{"compound": "BMe3 adsorbed on hydroxylated α-Al2O3(0001), with 15.3 bridging OH per nm²", "system": "coverage 0.73 per nm², intact", "method": "RPBE-D3//r2SCAN+rVV10", "remark": "not checked against measurements", "adsorption energy E_ads (negative = exothermic) [eV]": -0.51}
{"compound": "BN adsorbed on Al-terminated RuAl(100)", "method": "rev-vdW-DF2", "remark": "this method missed its lab check", "formation energy relative to BH3(g), NH3(g) and H2(g) [eV]": -0.52}
{"compound": "gas-phase dissociative electron attachment e⁻ + ZrCpMe3 → ZrMe3 + Cp⁻", "method": "ωB97M-V//ωB97X-D3(BJ)", "remark": "not checked against measurements", "reaction threshold energy from thermochemistry at 0 K [eV]": 2.72}
{"compound": "2% biaxially compressed free-standing ML 2H-WSe2 containing one Se_W defect", "method": "rev-vdW-DF2", "remark": "not checked against measurements", "formation energy when neutral (from solid Se and bcc W) [eV]": 5.21, "zero-charge formation energy in W-rich growth conditions [eV]": 5.93, "zero-charge formation energy in Se-rich growth conditions [eV]": 3.76}
{"compound": "the reaction O2* → 2 O* on Si-terminated hexagonal MoSi2(10-11)", "method": "harmonic transition-state theory on r2SCAN+rVV10//rev-vdW-DF2", "remark": "the same calculation in rev-vdW-DF2 missed its lab check on barriers; it probably has a faster way to split", "lg(k_fwd/s⁻¹) at 200 °C": 12.7, "lg(k_fwd/s⁻¹) at 300 °C": 12.7, "lg(k_fwd/s⁻¹) at 400 °C": 12.8, "log10 of the reactive sticking coefficient at 300 °C": 0.0}
{"compound": "a-InGaZnO (In:Ga:Zn = 2:1:1)", "system": "O atom (bonded to 2 In and 1 Zn; 3.81 Å from the defect) at an O vacancy holding two H (charge +2; as one H on metal and a hydroxyl; the missing O was bonded to 3 In and 1 Zn; nearest metals Zn at 1.8 Å, In at 2.1 Å, In at 2.4 Å, In at 2.4 Å and Ga at 3.8 Å)", "method": "DFT (r2SCAN)", "remark": "such values missed their lab check; a learned potential made the glass", "¹⁷O quadrupole coupling C_Q (eQV_zz/h) [MHz]": 4.32, "asymmetry parameter η of the electric field gradient tensor": 0.45}
{"compound": "a-InGaZnO (In:Ga:Zn = 10:1:1)", "system": "O atom (of a hydroxyl; neighbours In at 2.11 Å (which has 6 O), In at 2.13 Å (6 O); H at 0.973 Å; 0.97 Å from the defect) at interstitial H (charge +1; as a hydroxyl; nearest metals In at 2.6 Å, In at 2.6 Å, Ga at 2.7 Å, In at 3.1 Å and Zn at 3.2 Å), 1 eV broadening, energies calibrated against the measured ZnO peak", "method": "r2SCAN with half a core hole", "remark": "not checked against measurements; a learned potential made the glass", "σ_peak (O K-edge absorption, 1st of 2 peaks) [Mb]": 1.11, "X-ray absorption cross-section σ at the 2nd of 2 O K-edge peaks [Mb]": 0.55}
{"compound": "w-AlN:Sc with Sc at 8.33% of cation sites", "system": "zero stress, single Al44Sc4N48 SQS, monodomain state", "method": "DFT (PBEsol)", "piezoelectric tensor component e33 [C/m2]": 1.82, "piezoelectric tensor component e31 [C/m2]": -0.68, "piezoelectric tensor component e15 [C/m2]": -0.32, "effective piezoelectric stress coefficient e31,f of a clamped film [C/m2]": -1.38}
{"compound": "tetragonal (P42/nmc) ZrO2 with Ba on 6.25% of the cation sites and Mo on 6.25% of the cation sites", "system": "stress-free, one quasi-random Zr28Ba2Mo2O64 cell", "method": "r2SCAN+rVV10", "remark": "this method missed its lab check; the tetragonal cell is distorted, and is tetragonal only on average", "average clamped static dielectric constant": 41.7, "lowest principal static κ at fixed strain": 24.6, "intermediate principal component of the static permittivity tensor (clamped)": 42.1, "greatest principal value of the static relative permittivity tensor at zero strain change": 58.4}
{"compound": "quartz (SiO2)", "space_group": "P3_221", "system": "carbon–oxygen complex (C_Si–O_i), charge 0, C1 symmetry, local vibrational mode: the 2nd highest of 5, in a phonon gap", "method": "DFT (r2SCAN)", "remark": "its lab check passed, but had no case like this", "harmonic vibrational frequency shift on substituting ¹³C for the defect's ¹²C [cm⁻¹]": -19.0}
{"compound": "Ni + Y system (two neutral atoms in free space)", "system": "projectile: Ni, target: Y at rest, energy: lab frame, scattering: classical, potential: repulsive part, state: lowest found", "method": "scalar-relativistic r2SCAN", "remark": "not checked against measurements", "elastic stopping cross section at 166 eV [eV Å²]": 290, "elastic stopping cross section at 498 eV [eV Å²]": 562, "elastic stopping cross section at 1660 eV [eV Å²]": 1080, "elastic stopping cross section at 4981 eV [eV Å²]": 1700}
{"compound": "gaseous SiH(NEt2)2⁻", "system": "singlet, anion of: bis(diethylamido)hydridosilicon", "method": "ωB97X-D3(BJ)", "Si(center)–H(ligand) distance [Å]": 1.548, "Si(center)–N(ligand) distance [Å]": 1.818, "minimum H-Si-N angle [degrees]": 94, "largest H–Si–N bond angle [degrees]": 95, "N–Si–N interatomic angle [degrees]": 108}
{"compound": "bond scission in Mo(NH)(OH)Cl* to give Mo(OH)Cl* and NH* on a β-Mo2N(001) slab terminated by Mo and N atoms", "method": "optB88-vdW//rev-vdW-DF2", "remark": "this method puts whole depositions too far uphill", "energy change of the surface reaction, each species adsorbed on its own [eV]": -0.04}
{"compound": "organosilicate glass (SiCOH) with 25% of its bridges as Si-CH2-Si (Si32C16O48H32 model)", "system": "one H2O molecule, lowest-energy site in one cell, centered 2.52 Å from the nearest atom of the pristine glass, shortest contact H–O 2.09 Å", "method": "PBE0-D3(BJ) on r2SCAN+rVV10 geometries", "remark": "not checked against measurements; the glass is a bond-switching model", "E_sol (vs. free gas, < 0 if bound) [eV]": -0.49}
{"compound": "GeS2 in non-crystalline form", "system": "one He atom, lowest-energy site in one cell, centered 3.34 Å from the nearest atom of the pristine glass, shortest contact He–Ge 3.36 Å", "method": "PBE0-D3(BJ) on r2SCAN+rVV10 geometries", "remark": "not checked against measurements; a learned potential made the glass", "E_sol (vs. free gas, < 0 if bound) [eV]": -0.03}
{"compound": "Ir", "space_group": "Fm-3m", "system": "isolated 0.77 nm thick (100) slab, 4 atomic planes, ordered array of 6.7 H adatoms per nm² on the upper surface", "method": "PBEsol + non-self-consistent spin-orbit coupling on rescaled r2SCAN geometries", "density of states at the Fermi energy per conductor atom [states/(eV atom)]": 1.27}
{"compound": "the reaction CH3OH* → CH2OH* + H* on Rh(111) precovered with 6.0 Cl per nm²", "system": "1.01 nm² cell", "method": "optB88-vdW//rev-vdW-DF2", "remark": "the same calculation in rev-vdW-DF2 missed its lab check on clean surfaces' barriers; any barrier to entering the layer is left out", "transition-state energy referenced to the vapor-phase reactant [eV]": 0.06}
{"compound": "surface reaction Ti(NH3)Br_ads → Ti(NH2)Br_ads + H_ads on TiN(100), N/Ti termination", "method": "harmonic transition-state theory on rev-vdW-DF2", "remark": "this method missed its lab check on barriers", "lg(k_fwd/s⁻¹) at 200 °C": 8.9, "lg(k_fwd/s⁻¹) at 300 °C": 9.4, "lg(k_fwd/s⁻¹) at 400 °C": 9.7, "base-10 logarithm of the per-site reverse rate constant in s⁻¹ at 300 °C and unit coverages": 1.9}
{"compound": "hcp Ru", "system": "O_i diffusion, path: the lowest for long-range travel along one line", "method": "DFT (PBEsol)", "remark": "this method missed its lab check", "migration volume (positive if pressure raises the barrier) [Å^3]": 0.2, "∂Em/∂ε_biax in the (001) plane, tensile strain positive [meV/%]": -309, "dE_m/dε (uniaxial stress ∥ [100], tensile ε > 0) [meV/%]": -114}
{"compound": "formation of SiHF3 and GeH4 from HF and SiHF2(GeH3) in aqueous solution", "system": "solutes in molecular (undissociated) form, 1 M in pure water, implicit solvation only", "method": "ωB97M-V/C-PCM//B3LYP-D4", "remark": "checked against only a few measurements", "change in Gibbs energy on reaction at 25 °C [kJ mol⁻¹]": -141.9}
{"compound": "interfacial Ti in the Cu(111)/N-TiN(111) coincidence interface (N-terminated TiN)", "system": "1 solute per 0.66 nm², 4:3 surface unit cell match, twist angle 30°, TiN strain -2.4% and -2.4%", "method": "DFT (r2SCAN)", "remark": "this method missed its lab check; an idealized interface, with no sites tried inside the TiN; the two sides sheared, so it depends on the coverage", "Rice-Wang strengthening energy per solute atom (positive = strengthening, negative = embrittling), solute remaining on the TiN surface [eV]": -1.52, "solute-induced change in the work of separation per unit area, with the solute left on the TiN fracture surface [J/m2]": -0.37}
{"compound": "the reaction Rh(CH3CH(CH2)CH3)F3* → Rh(CH3CH(CH2)CH3)F2* + F* on Al/Rh-terminated RhAl(110)", "method": "optB88-vdW//rev-vdW-DF2", "remark": "this method puts whole depositions too far uphill", "energy change of the surface reaction, each species adsorbed on its own [eV]": -0.03}
{"compound": "reaction N2* → 2 N* on Ni/Si-terminated NiSi(010) (axes b < a < c)", "method": "harmonic transition-state theory on optB88-vdW//rev-vdW-DF2", "remark": "the same calculation in rev-vdW-DF2 missed its lab check on barriers; a much lower path may exist", "lg(k_fwd/s⁻¹) at 200 °C": -4.3, "lg(k_fwd/s⁻¹) at 300 °C": -1.6, "lg(k_fwd/s⁻¹) at 400 °C": 0.4, "base-10 logarithm of the per-site reverse rate constant in s⁻¹ at 300 °C and unit coverages": -15.8, "log10 of the reactive sticking coefficient at 300 °C": -14.1}
{"compound": "aluminum cluster (n = 3) on a bare monoclinic-phase HfO2(-111) substrate", "system": "minimum-energy configuration found, non-reacted with the surface", "method": "r2SCAN+rVV10", "remark": "this method missed its lab check", "energy per atom relative to the bulk metal [eV]": 1.00, "per-atom atomization energy of the supported cluster, to free atoms and the bare surface [eV]": 2.74}